Computed values

- Ge(111):H (1 H per top Ge), etch step (*Ge)SiCl3 + HCl(g) → *GeH + SiCl4(g) (HCl breaking the last Si-Ge back bond), 1.25 nm² supercell: r2SCAN+rVV10 length of the new Ge-H bond in the product 1.54 Å